Computed values

formula, symmetry, case, method, mean electron effective mass [m_e]
trilithium hexahydroaluminate, R-3, +2% uniaxial strain along [0001], PBE+D3(BJ), 0.63